Compound	System	Functional	Remark	Result
an isolated pair of neutral Ba and Re atoms	lowest electronic state found, head-on collision, by centre-of-mass energy	scalar-relativistic Hartree-Fock	not checked against measurements; lacks spin-orbit coupling, which matters here	minimum interatomic separation R_min in a collision at 3 eV 2.300 Å; minimum interatomic separation R_min in a collision at 10 eV 1.865 Å; minimum interatomic separation R_min in a collision at 30 eV 1.578 Å; minimum interatomic separation R_min in a collision at 100 eV 1.283 Å
N(CH3)2(ads) → CH3NCH2(ads) + H(ads) on TiSi2(111) (C54 phase, Si termination, Si precoverage 8.8 nm⁻²)	A = 1.36 nm²	harmonic transition-state theory on RPBE//rev-vdW-DF2	-	log10 of the forward rate constant in s⁻¹ at 200 °C -3.4; log10 of the forward rate constant in s⁻¹ at 300 °C -0.7; log10 of the forward rate constant in s⁻¹ at 400 °C 1.3; log₁₀(k_−1/s⁻¹), reverse step, per site with θ = 1 for each reacting adsorbate, T = 300 °C 6.9